First-principles data

Formula & Case & Method & Remark & Result \\
\hline
amorphous multicomponent oxide with In, Ga and Zn cations in a mole ratio of 1:3:6 & O atom (bonded to 1 Ga and 3 Zn; 3.35 Å from the defect) at an O vacancy (charge +2; the missing O was bonded to 1 Ga and 3 Zn; nearest metals Zn at 1.9 Å, Zn at 2.4 Å, Ga at 2.8 Å, Zn at 3.0 Å and Zn at 3.1 Å) & r2SCAN & such values missed their lab check; a learned potential made the glass & ¹⁷O NMR quadrupolar coupling parameter C_Q 3.93 MHz; asymmetry ηQ of the quadrupole coupling tensor 0.84 \\
amorphous InGaZnO4 of low density (5.53 g/cm³) & O atom (bonded to 2 Ga and 1 Zn at 1.84 to 2.02 Å), defect-free, quenched sample 7 & LAK on r2SCAN geometries & such values missed their lab check; a learned potential made the glass & ¹⁷O NMR quadrupolar coupling parameter C_Q 3.76 MHz \\
amorphous multicomponent oxide with In, Ga and Zn cations in a mole ratio of 3:2:1 & O atom (neighbours Ga at 1.84 Å (which has 4 O), Zn at 1.96 Å (4 O), In at 2.04 Å (4 O); 2.72 Å from the defect) at an O vacancy (charge +2; the missing O was bonded to 2 In and 1 Zn; nearest metals In at 2.3 Å, In at 2.6 Å, Zn at 2.8 Å, Ga at 2.9 Å and Ga at 3.4 Å) & LAK on r2SCAN geometries & such values missed their lab check; a learned potential made the glass & ¹⁷O NMR quadrupolar coupling parameter C_Q 3.99 MHz; asymmetry ηQ of the quadrupole coupling tensor 0.55 \\
a-InZnO (In:Zn = 5:1) & O atom (bonded to 3 In and 1 Zn; 3.21 Å from the defect) at an O vacancy holding one H (charge +1; as H on metal; the missing O was bonded to 4 In and 1 Zn; nearest metals Zn at 1.9 Å, In at 2.4 Å, In at 2.6 Å, In at 2.8 Å and In at 2.8 Å) & r2SCAN & such values missed their lab check; a learned potential made the glass & ¹⁷O NMR quadrupolar coupling parameter C_Q -2.69 MHz; asymmetry ηQ of the quadrupole coupling tensor 0.78 \\